Calculated properties

We ran DD-PBE0 on the N_O defect in melt-quenched amorphous InGaZnO4 (quench rate: 3 K/ps) (host O site with Ga/Zn/Zn/In neighbours originally at 1.85/1.97/2.14/2.21 Å) (remark: a learned potential made the glass; not checked against measurements, and a related check on crystals missed; a single hole may be bound too weakly; one site in one model) and found that its (0/-1) level's depth below the conduction band minimum is 1.37 eV and its (0/-1) level relative to the valence band maximum is 2.11 eV.
When interstitial O in non-crystalline Ga-Zn oxide of metal ratio Ga:Zn = 5:1 (at a site where it rests at charge 0 as a peroxide ion, with O bonded to Ga at 1.82 Å, and O bonded to Zn at 1.92 Å, Ga at 1.92 Å) is calculated with DD-PBE0 (remark: a learned potential made the glass; not checked against measurements, and a related check on crystals missed; a single hole may be bound too weakly; one site in one model), the (0/-1) level's depth below the conduction band minimum is 2.07 eV, the (-1/-2) level's depth below the conduction band minimum is 2.46 eV, the (0/-1) level relative to the valence band maximum is 2.74 eV and the (-1/-2) level relative to the valence band maximum is 2.35 eV.